hexagonal Mo3C2Si (P63/mmc, No. 194) was studied in DFT-PBEsol (remark: without LO-TO splitting), where its highest zone-center phonon equals 627 cm-1.
orthorhombic LaCrO3 (Pnma, No. 62) (cell parameters taken from YCrO3) was studied in DFT-PBE (remark: without LO-TO splitting), where its highest zone-center phonon equals 740 cm-1.
orthorhombic NaLiC2 (Imm2, No. 44) (+2% isotropic strain within the (010) plane) was studied in PBE+D4 (remark: doubtful; without LO-TO splitting), where its highest zone-center phonon equals 1864 cm-1.
rhombohedral ScInGa2O6 (R3, No. 146) (+2.4% isotropic strain within the (0001) plane) was studied in DFT-PBE (remark: without LO-TO splitting), where its highest zone-center phonon equals 588 cm-1.
An isolated sheet of ZnAl2O4 was studied in MACE-MPA-0 (machine-learned potential) (remark: without LO-TO splitting), where its highest zone-center phonon equals 808 cm-1.
Within PET-OMat-S (machine-learned potential), MgZnF4 (I41/a) (remark: without LO-TO splitting) is found to have a highest zone-center phonon of 485 cm-1.
Within DFT-PBEsol, orthorhombic GaAlAsP (Pmm2, No. 25) (at a pressure of 3 GPa) (remark: without LO-TO splitting) is found to have a highest zone-center phonon of 444 cm-1.
Within PET-OMat-S (machine-learned potential), rhombohedral HgZnS2 (R3m, No. 160) (+2% isotropic strain within the (0001) plane) (remark: without LO-TO splitting) is found to have a highest zone-center phonon of 300 cm-1.
rhombohedral Al2SeS (R3m, No. 160) (cell parameters taken from Ga2SeS) was studied in PET-OMat-S+D3(BJ) (machine-learned potential) (remark: without LO-TO splitting), where its highest zone-center phonon equals 466 cm-1.
Cu3Au-type Pt3Sn was studied in DFT-PBE (remark: without LO-TO splitting), where its highest zone-center phonon equals 164 cm-1.
Within MACE-MPA-0 (machine-learned potential), AgAlTe2 (R3m) (remark: without LO-TO splitting) is found to have a highest zone-center phonon of 306 cm-1.
LiZrTa (P63/mmc) was studied in PET-OMat-S (machine-learned potential) (remark: without LO-TO splitting), where its highest zone-center phonon equals 423 cm-1.